Simulation summary

| Compound | Space group | Functional | Remark | Highest optical phonon frequency at Γ [cm^-1] |
|---|---|---|---|---|
| Mg6GaO8 | Fm-3m | r2SCAN | without LO-TO splitting | 571 |
| monoclinic MnSb2S4 | - | r2SCAN+rVV10 | without LO-TO splitting | 332 |